According to r2SCAN+rVV10, NaTlO (R-3m) has a lowest zone-center optical phonon frequency of 34 cm-1, a top of the phonon spectrum at Γ with the LO–TO correction applied of 417 cm-1, an ω_min of the polar optical modes of 88 cm-1 and a static birefringence of 1.04.
At the r2SCAN+rVV10 level, Tl₃InCl₄ (P4mm) shows a lowest zone-center optical phonon frequency of 17 cm-1, a top of the phonon spectrum at Γ with the LO–TO correction applied of 187 cm-1 and a mean wavenumber of the polar vibrational modes of 36 cm-1.